Simulation summary

Co2Fe6N (101) (space group I4/mmm), 8.2 Å film by DFT (r2SCAN) -> magnetic moment per atom 2.33 μ_B/atom
F8MgO2V2, neutral vanadium monovacancy in a sheet, 26-atom cell by r2SCAN+D3(BJ)-ATM (remark: doubtful) -> VBM depth below vacuum 9.67 eV
Mn3Co4Pt (space group P-4m2), Ga substituting for Co (site 3 of 3), 1 in 16 by DFT (r2SCAN) (remark: doubtful: the run may have ended in a false, metastable or unconverged electronic or spin state) -> density of states within about 0.4 eV of the Fermi energy 0.536 states/eV per atom, spin polarization near the Fermi level -34.69 %, total spin moment per cell 21.61 μB
NiZn13 (space group C2/m) by PET-OMat-S (machine-learned potential) -> bulk modulus K 80 GPa
GeRhSc2Si (001) (space group C2/m), 8.4 Å film by DFT (r2SCAN) -> specific surface energy 1.34 J/m^2
La3Sn2Zn2 (space group Immm), neutral interstitial oxygen, 35-atom cell, from the pure elements by DFT (r2SCAN) -> defect formation enthalpy ΔH_f -5.02 eV
ClSbSe (space group R-3m), 2D form, 3 layers by r2SCAN+D3(BJ) -> reciprocal of the direction-averaged inverse hole effective mass 1.632 m0
O6Ta2V (space group P-31m) by BLYP -> largest single-site spin moment (m_max) 2.548 μB
TiAl3-type InPd3 by WC -> density of states within about 0.4 eV of the Fermi energy 0.590 states/eV per atom
CdP2 (space group Pna21), Ni substituting for Cd, 1 in 8 by DFT (LDA) (remark: doubtful: it includes the strain energy of another functional's geometry) -> energy of substitution 0.54 eV
AuCoIn6NiPd (space group Pm) by vdW-DF-cx (remark: doubtful: it includes the strain energy of another functional's geometry) -> formation enthalpy -0.13 eV per atom
YZn2Ga (space group P63/mmc), (10-10) surface, 7.4 Å film by DFT (PBEsol) -> work function 3.14 eV
BaPdSn3 (space group I4mm), neutral Pd interstitial, 25-atom cell, from the pure elements by r2SCAN+D3(BJ) (remark: doubtful: it includes the strain energy of another functional's geometry) -> defect formation enthalpy ΔH_f -0.16 eV
Ag4AlAu4 (space group Cm) by r2SCAN+D3(BJ)-ATM+SOC (remark: doubtful: it includes the strain energy of another functional's geometry) -> formation enthalpy -0.11 eV per atom
HfN4Zr7 (space group P3m1) by DFT (r2SCAN) -> bulk modulus K 158 GPa
Bi2HgSn2 (space group P-1) by DFT (LDA) (remark: doubtful: it includes the strain energy of another functional's geometry) -> formation enthalpy 0.01 eV per atom